Simulation summary

Ge2SiC (space group P-6m2) was studied in DFT-LDA, where its volume equals 20.1 Å³ per atom. PbSc2HfO6 (space group P4/mmm) was studied in DFT (PBEsol), where its volume equals 12.5 Å³ per atom. AuGaTe2 (space group P4/nmm) (biaxially strained by +1.5% in the (001) plane) was studied in DFT (PBE), where its density of states within about 0.2 eV of the Fermi level equals 0.438 states/eV per atom and its mean in-plane stress, positive in tension equals 1.876 GPa. CdH2O2 (space group P-3m1) (+1.5% uniaxial strain along [11-20]) was studied in rev-vdW-DF2, where its energy relative to the unstrained cell equals 0.485 meV/atom and its uniaxial stress, positive in tension equals 1.206 GPa. Within optB88-vdW, GeBi3SbS7 (space group P3m1) is found to have a volume of 25.2 Å³ per atom. Within PET-OMAD-S (machine-learned potential), Sr3ZrHfTiO9 (space group Amm2) is found to have a volume of 13.2 Å³ per atom. Within DFT (PBEsol), Ga2MnSi (space group Fm-3m) (remark: not the ground state) is found to have a density of states within about 0.2 eV of the Fermi level of 0.830 states/eV per atom, a mean Fermi velocity of 3.923 10⁵ m/s, a spin polarisation near the Fermi level of -63.99 % and a largest spin moment on one atom of 3.223 μB. Within DFT (PBE), GaYBN3 (space group P3m1) is found to have a computed band gap of 1.64 eV. SnO2 (space group P6222) was studied in mBJ (remark: doubtful), where its hole mass (harmonic mean over directions) equals 9.335 m_e. Within DFT (PBEsol), PbGe (space group F-43m) ([111] axis strained uniaxially by -1.6%) is found to have a density of states within about 0.2 eV of the Fermi level of 0.160 states/eV per atom, a mean Fermi velocity of 8.126 10⁵ m/s, an energy relative to the unstrained cell of 1.941 meV/atom and a uniaxial stress, positive in tension of -1.200 GPa. TaWMoN3 (space group R3) (biaxially strained by +1.5% in the (0001) plane) was studied in DFT (PBE) (remark: without LO-TO splitting), where its top optical phonon equals 520 cm⁻¹. Within rigid-ion Morse (force field), hexagonal Gd2O3 (biaxially strained by +2% in the (0001) plane) is found to have an energy relative to the unstrained cell of 6.685 meV/atom and a mean in-plane stress, positive in tension of 3.510 GPa.